First-principles data

Compound & System & Theory & Remark & Migration barrier of the pair of substitutional Co and a vacancy on Rh sites (along [-101]) [eV] & Migration barrier of the pair of substitutional Co and a vacancy on Rh sites (along [1-21]) [eV] \\
\hline
Co diffusion along the Rh(111)/Ti-terminated TiN(111) coincidence interface & domain-matched at 16:13 surface unit cells, 13.9° twist, TiN carrying strains of -0.4% and -0.4% & r²SCAN & this method missed its lab check; an idealized interface & 1.73 & 1.73 \\